## copper dialuminide [I4/mcm], vacancy-mediated bismuth diffusion, on Al's site, paired with a vacancy of Al
r2SCAN results
remark: this method missed its lab check; an upper bound
activation energy of diffusion at a fixed vacancy concentration: 0.42 eV

## single interstitial Mo atom in a-Ge2As3Se5, charge +2, mean over cells' lowest sites
r2SCAN results
remark: this method missed its lab check; a learned potential made the glass; the guest binds to a flaw of the glass in some cells
distance from Mo to its nearest atom: 2.50 Å

## cubic boron monoarsenide, diffusion of the Zr(B)-V(B) complex, path: the lowest for long-range travel, charge -2
r2SCAN results
remark: a rival form or path lies close; not checked against measurements
migration barrier at a hydrostatic volume change of -1.5%: 2.832 eV
migration barrier at a hydrostatic volume change of +1.5%: 2.850 eV
migration barrier at -2% biaxial strain in the (001) plane in the most favourable orientation: 2.542 eV
migration barrier at -1% strain under uniaxial stress along [110] in the most favourable orientation: 2.806 eV
migration barrier at +1% strain under uniaxial stress along [110] in the most favourable orientation: 2.741 eV

## diamond cubic elemental silicon [Fd-3m], Ga(Si)-Al(Si) complex, net spin 1 μB at charge -1 and 0 μB at charge -2
HISS + one-dimensional multiphonon theory with HSE06 coupling results
remark: the pair isn't bound at some charges; such values missed their lab check badly, and real capture can be far faster
direct multiphonon capture cross-section at 300 K (electron capture at charge -1): 9.7e-18 cm²

## α-cristobalite SiO2(101) with 4.9 Q³ silanols/nm², C atom (in a molecule with no bond to the surface; bonded to 3 H and N; one of 2 alike) of intact adsorbed SiH3(NMe2), coverage 0.61 per nm²
HSE06 ΔSCF on r²SCAN+rVV10 geometries results
remark: its lab check passed, but had no case like this
core-level C 1s binding energy (from the vacuum level of the adsorbate-free surface, calibrated to one measured line): 291.51 eV

## w-aluminium nitride, Mo(Al) defect, charge +2, spin 1/2, about Cs symmetry, nucleus: Mo with 4 N at 1.88 to 1.95 Å, part of the defect and with the most spin
r²SCAN on HSE06 geometries results
remark: not checked against measurements
quadrupole coupling eQVzz/h of ⁹⁵Mo: -5.79 MHz

## α-PbO2-type TiO2 with 4 V for Ti and 1 Ti vacancy in 12 formula units, lowest arrangement found, stress-free, space group P1
HSE06 on r²SCAN+rVV10 geometries results
remark: not checked against measurements; the α-PbO2-type cell's phonons weren't tested
theoretical band gap: 3.43 eV

## the reaction CH3OH* → CH3O* + H* on Mo(110) precovered with 7.1 CO per nm², 1.12 nm² cell
rev-vdW-DF2 results
remark: the barrier may be too high, as the path starts above the reactants' lowest state
O-H distance in the transition state (breaking bond): 1.20 Å
magnitude of the transition state's imaginary frequency (rigid slab): 1162 cm-1
net Bader charge on the adsorbate in the transition state: -0.27 e
zero-point correction to the forward barrier: -0.19 eV

## amorphous In-Ga oxide (In:Ga = 1:1), O atom (bonded to 3 Ga; 2.91 Å from the defect) at interstitial H (charge -1; as a hydroxyl; nearest metals Ga at 2.3 Å, Ga at 2.6 Å, In at 2.6 Å, Ga at 2.7 Å and In at 2.7 Å)
HSE06 on r²SCAN geometries results
remark: such values missed their lab check; a learned potential made the glass; metals trap two of the electrons, and in HSE06 such forms are almost never as stable as charge +1; includes a lasting rearrangement of the glass
quadrupole coupling C_Q of ¹⁷O: 5.75 MHz

## elementary step NH3* → NH2* + H* on EtCp-covered Ru(10-15) (1.8 EtCp nm⁻²), 1.69 nm² cell
optB88-vdW//rev-vdW-DF2 results
remark: the same calculation in rev-vdW-DF2 missed its lab check on clean surfaces' barriers; the clean surface's cell may differ in width
energy of the transition state less that on the clean surface, both relative to the gas: 0.38 eV

## diamond-cubic germanium [Fd-3m], S(Ge)-Al(Ge) complex, net spin 0 μB at charge +1 and 1 μB at charge 0
r2SCAN results
remark: depends on the cell's size; such barriers missed their lab check, and real ones can be far lower
Marcus capture barrier (electron capture at charge +1): 0.22 eV
classical capture barrier from the configuration-coordinate curves (hole capture at charge 0): 0.30 eV
Marcus capture barrier (hole capture at charge 0): 0.61 eV

## initially bare rutile SnO2(110), after adsorbing 0.8 HF per nm², 1.29 nm² cell
r²SCAN+rVV10 results
remark: sensitive to the slab's thickness
number of broken back bonds in the cell: 0

## bixbyite diindium trioxide, Be(In) defect, charge +1, spin 1, on the In site with 6 O at a mean 2.19 Å, about C1 symmetry, nucleus: Be with 3 O at 1.59 to 1.66 Å, part of the defect, 2.95 Å from the atom with the most spin
PBEsol on HSE06 geometries results
remark: a lower, rearranged state exists
isotropic ⁹Be hyperfine coupling a: 0.32 MHz
axial ⁹Be hyperfine coupling b (A∥ = a + 2b): 0.14 MHz
quadrupole coupling eQVzz/h of ⁹Be: 1.92 MHz
net spin on the atom (in its Voronoi cell): -0.004 electrons

## hydroxylated α-Al2O3(0001), with 15.3 bridging OH per nm², band of the antisymmetric Al-C stretch of CH3 bonded to Al (mixed with the rock of CH3 bonded to Al; the higher in wavenumber of 2 such; 2 modes per cell) at the reacting site after the step O-SiMe3* + Al2Me6 → O-Al2Me5* + SiMe4 (earlier: SiMe3(NMe2) binds at O-H and loses NMe2 as HNMe2), 1.4 nm² cell
PBEsol results
remark: not checked against measurements; the product may have lower forms
infrared intensity (per cell, field normal to the surface): 5.1 km/mol

## solid C9H18N3O6Sb (SMILES CN(C)C(=O)[O][Sb]([O]C(=O)N(C)C)[O]C(=O)N(C)C), molecular crystal, space group P21/c, 4 formula units per primitive cell
rev-vdW-DF2 results
lowest optical phonon wavenumber at Γ: 12 cm-1

## tetragonal (P42/nmc) phase of Hf0.5Zr0.5O2 doped with Tb on 18.8% of cation sites, with 4.69% of the O sites vacant for charge compensation, stress-free, one quasi-random Hf13Zr13Tb6O61 cell
r²SCAN+rVV10 results
remark: the tetragonal cell is distorted, and is tetragonal only on average; nearer to cubic than to tetragonal
volume per cation site: 34.00 Å³